Compound; Space group; Method; Result
Ca8Pt2Au3; Cmmm; r²SCAN; "nearest neighbours (Ca–Pt) 3.03 Å; nearest neighbours (Ca–Au) 3.08 Å"
Zr3Hf2CaN6; C2/m, #12; r²SCAN; "reflectance (450 nm) 8 %; reflectance (550 nm) 78 %; reflectance (633 nm) 85 %; reflectance (650 nm) 86 %"
TiRh3Ga2; P4/mmm; r²SCAN; "permittivity at 633 nm (ε1) 4.9; permittivity at 633 nm (ε2) 20"
InZn2Pd5; Pbam, #55; r²SCAN; "colour CIELAB (L*) 84; colour CIELAB (a*) 1; colour CIELAB (b*) 6; colour CIELAB (C*) 6"
GaRh6Nb5; Immm, #71; r²SCAN; "electrons per atom (filled shells, Nb 4d) 4.1; band centre from the Fermi level (filled shells, Nb 4d) -2.84 eV; electrons per atom (filled shells, Rh 4d) 8.2; band centre from the Fermi level (filled shells, Rh 4d) -3.28 eV; electrons per atom (filled shells, Ga 4s) 1.1; band centre from the Fermi level (filled shells, Ga 4s) -7.57 eV"
IrLaGe; P2_13, #198; r²SCAN; "quadrupole coupling size (Ge) 53.5 MHz; highest NQR line (Ge) 8.92 MHz"
Li2NaSb3S6; C2/m, #12; r²SCAN; "hole mass (along b) 0.94 m_e; hole mass (at 6° from the normal to the bc plane) 1.6 m_e; hole mass (at 6° from c) 4.3 m_e"
UCuFrTe3; Cmcm, #63; r2SCAN+rVV10; net magnetic moment 0.0 μB/atom